interstitial H atom near the interface of a GeO2 layer on Ge(111), depth of 1.2 Å in amorphous GeO2 from interface 1, 1 O neighbor(s) in charge state +1, 1 O neighbor(s) in charge state -1 by HISS (remark: one site in one model; the H stays a proton, with its electrons on the stack's own atoms; the same calculation in HSE06 missed its lab check) -> disproportionation energy U_eff for 2 D^q → D^(q+1) + D^(q−1), q = 0 -0.09 eV
alpha-Al2O3 (R-3c), Ga on Al's site next to Y on Al's site, charge -2, atom: O with 2 Al at 1.74 to 1.75 Å and 1 Y at 2.15 Å, 2.1 Å from the defect by r²SCAN ΔSCF (remark: such values missed their lab check) -> O 1s BE shift vs. pristine crystal -2.69 eV, O 1s initial-state CLS vs. defect-free bulk -2.43 eV, final-state relaxation contribution to the O 1s BE shift from the perfect-lattice value -0.26 eV